compound; case; functional; remark; result
BPSG dielectric containing three boron and two phosphorus atoms per 14 silicon atoms (represented by Si28B6P4O75); reaction P-O + NH3 → P-NH2 + H-O of one molecule with one P-O bond, at one 1.58 Å bond picked as typical, with the attacked P bonded to 4 O, and the leaving O to 1 B and 1 P at an angle of 140° to the bond, with the molecule beside it, before it reacts; r2SCAN+rVV10; "the glass is a bond-switching model; other bonds change too"; "atoms-in-molecules (AIM) charge on the P undergoing attack 3.76 e; Bader charge on the leaving O atom -1.57 e; Bader charge on the N atom of the molecule -1.41 e; AIM charge on the hydrogen atom being transferred 0.42 e"
P-doped silica glass (PSG, atomic P/Si = 1/8, Si32P4O74 supercell); reaction P=O + NH3 → P(NH2)-OH of one molecule with one P=O bond, at one 1.46 Å bond picked as typical, with the attacked P bonded to O at 1.46, O at 1.55, O at 1.57 and O at 1.58 Å, and the double bond's O to 1 P, in the product; r2SCAN+rVV10; the glass is a bond-switching model; "atoms-in-molecules (AIM) charge on the P undergoing attack 3.72 e; partial charge on the double bond's oxygen from Bader analysis -1.43 e; Bader charge on the N atom of the molecule -1.56 e; AIM charge on the hydrogen atom being transferred 0.65 e"